First-principles data

formula; symmetry; case; theory; remark; result
TiV2Ga3; Cmmm; -; MACE-MPA-0 (machine-learned potential); without LO-TO splitting; highest Γ-point phonon frequency 263 1/cm
TiW3; Immm; -; PET-OMAD-S (machine-learned potential); -; ΔH_f -0.07 eV per atom
HfZr3O8; P1; -0.75% biaxial strain in the (001) plane; GGA-PBEsol; -; "harmonic average of the effective mass of holes over crystal directions 2.010 m0; total energy per atom referenced to zero strain 1.783 meV/atom; half-trace of the in-plane stress tensor (compression negative) -3.054 GPa"
TiNb4C4; I4/m; -2% uniaxial strain along [110]; optB86b-vdW; -; electronic DOS in a window of about ±0.2 eV centered on the Fermi energy 0.461 states/eV per atom
Lu5Ru4In; P4/mmm; -; PET-OMat-S (machine-learned potential); -; mean atomic volume 19.8 Å³ per atom
In8P4As3Sb; P3m1; -; MACE-MPA-0 (machine-learned potential); -; "elastic constant C44 20.69 GPa; Poisson's ratio (Voigt–Reuss–Hill average) 0.321; H_V (empirical estimate) 3.437 GPa; speed of sound (longitudinal, polycrystalline) 4.154 km s⁻¹; transverse acoustic velocity v_T in polycrystalline form 2.134 km s⁻¹; elastic-constant Debye temperature T_D 232.0 K"
C5RuSe5; C2/c; at 2 GPa; BEEF-vdW; -; electron effective mass 4.79 m0
VCoSb; F-43m; spins parallel; r²SCAN; -; mean atomic volume 16.4 Å³ per atom
CuSe2F; C222_1; -; GGA-PBEsol; -; "crystallographic density D_x 5.694 g/cm³; average nearest-neighbor distance ⟨d_NN⟩ 2.143 Å; b 7.743 Å; c lattice constant 5.538 Å; average first-shell bond length around the Se site 2.255 Å"
ZrTaSe2Te2; P-3m1; at 1.5 GPa; r²SCAN+D3(BJ); -; mean atomic volume 25.1 Å³ per atom
SrCaTiO4; Cmcm; on the lattice of SrCaGeO4; GGA-PBEsol; doubtful; electron effective mass 0.55 m0
K3Ag3SbAs; R3m; at 3 GPa; HSE; -; computed E_g 1.66 eV
Hg5S2Te3; I-4m2; +1.12% shear strain between [001] and [110]; r²SCAN; -; "average nearest-neighbor distance ⟨d_NN⟩ 2.691 Å; minimum distance from Te to its nearest neighbors 2.805 Å; d_max from Te to its first coordination shell 2.831 Å"
In2Ga5PSb6; R3m; +2.4% uniaxial strain along [0001]; GGA-PBEsol; -; "total energy per atom referenced to zero strain 4.427 meV/atom; uniaxial stress (tension positive) 2.055 GPa"
MgMo5Se8; F-43m; -; r²SCAN; -; ΔH_f -0.39 eV per atom
Mg2Pb5S5Se2; R3m; -; r²SCAN; -; ΔH_f -0.90 eV per atom
Fe5Co2Pt; F222; on the lattice of Fe5Co2Ni; GGA-PBEsol; doubtful; magnetic moment 1.79 Bohr magnetons per atom
Mg2MoInO6; R3; -1% biaxial strain in the (0001) plane; MACE-MPA-0 (machine-learned potential); -; "total energy per atom referenced to zero strain 2.018 meV/atom; half-trace of the in-plane stress tensor (compression negative) -2.805 GPa"
Ge3SSeTe; Cm; -; HSE; -; computed lowest direct band-gap energy E_dir 0.651 eV
Ba2C2Cl; C2/c; -; HSE; -; computed E_g 0.00 eV
TiGe; P6_3/mmc; -; DFT-LDA; -; mean atomic volume 20.2 Å³ per atom
RuCo3Ag; R3m; -; PET-OMat-S (machine-learned potential); -; lowest zone-center optical phonon frequency (negative if imaginary) 60.41 1/cm
CsAuHgSe2; Cmme; on the lattice of CsAuHgS2; GGA-PBEsol; -; K_0 30 GPa
C4N5Se3; P-1; -; r²SCAN+D3(BJ)-ATM+SOC; doubtful: it includes the strain energy of another functional's geometry; ΔH_f 0.46 eV per atom
CsZnP; P-6m2; -; DFT-LDA; -; "elastic constant C13 12.72 GPa; elastic constant C33 69.85 GPa; elastic constant C44 17.16 GPa; Poisson's ratio (Voigt–Reuss–Hill average) 0.241; speed of sound (longitudinal, polycrystalline) 4.056 km s⁻¹; transverse acoustic velocity v_T in polycrystalline form 2.368 km s⁻¹"
monoclinic HfO2; -; -; DFT-LDA; -; electron effective mass 1.24 m0
Sr6ZnAl; Cmmm; -; GGA-PBEsol; doubtful; total energy with respect to the I4/mmm-ordered phase -2.717 meV/atom
SrMoW5S8; P1; at 10 GPa; DFT-LDA; -; electronic DOS in a window of about ±0.4 eV centered on the Fermi energy 0.467 states/eV per atom
In7AlSb8; Amm2; -1% uniaxial strain along [010]; PET-OMat-S (machine-learned potential); -; mean atomic volume 35.6 Å³ per atom
Co2AlSn2; P-3m1; +1% biaxial strain in the (10-10) plane; r²SCAN; -; "electronic DOS in a window of about ±0.2 eV centered on the Fermi energy 0.335 states/eV per atom; total energy per atom referenced to zero strain 2.457 meV/atom; half-trace of the in-plane stress tensor (compression negative) 2.488 GPa"
WNi8; I4/mmm; -; MEAM (force field); -; lowest zone-center optical phonon frequency (negative if imaginary) 159.8 1/cm
PbMg2SeTe2; P3m1; -; GGA-PBEsol; -; mean atomic volume 34.2 Å³ per atom